First-principles data

formula  space group  method  formation energy [eV/atom]
InGaSe3  R3m  r2SCAN+rVV10  -0.67
O₄Sc₃  Pm3̄m  PBEsol  -3.31